Calculated properties

crystal	symmetry	case	method	remark	result
NbMo	Cmmm	-	MS2	-	mean density of states in a window of roughly ±0.2 eV centred on E_F 0.618 states/eV per atom; average band velocity magnitude at E_F 7.638 10⁵ m/s
delafossite PdRhO2	-	-	SOGGA	-	mean density of states in a window of roughly ±0.2 eV centred on E_F 0.163 states/eV per atom; average band velocity magnitude at E_F 5.362 10⁵ m/s
ZrCrIr6	P4/mmm	on the lattice of TaCrIr6	PBEsol	-	magnetization M 0.07 μ_B/atom
CaPb2NAs	P4/mmm, #123	-	BEEF-vdW	-	mean density of states in a window of roughly ±0.2 eV centred on E_F 0.378 states/eV per atom
AlNi6Te2	I4mm, #107	-	vdW-DF	doubtful: it includes the strain energy of another functional's geometry	formation energy from the elements -0.11 eV/atom
PbSi4O9	P-6c2	-	TM	-	directional harmonic mean hole mass ⟨1/m_h*⟩⁻¹ 2.931 m0
AlTi2BaO6	Cm, #8	-2% uniaxial strain along [001]	r2SCAN	-	largest single-site spin moment (m_max) 0.747 Bohr magnetons; E_strain 4.749 meV atom⁻¹; axial stress under uniaxial loading (tensile positive) -6.528 GPa
ordered Cd0.25Hg0.75S	P-43m, #215	+3% biaxial strain in the (110) plane	PBEsol	-	volume 26.1 A^3/atom
ordered Mg0.75Hg0.25Se0.5Te0.5	Amm2, #38	-	LDA	-	m_e* 0.09 m0
SnNa2MgSe4	I-4, #82	-	DSH	-	calculated direct band gap 3.464 eV
beta-Ta2N	-	+2.4% uniaxial strain along [1-100]	PBEsol	-	mean density of states in a window of roughly ±0.2 eV centred on E_F 0.363 states/eV per atom; E_strain 8.275 meV atom⁻¹; axial stress under uniaxial loading (tensile positive) 8.612 GPa
SnZnO2	Pmmn, #59	-	r2SCAN	-	formation energy from the elements -1.18 eV/atom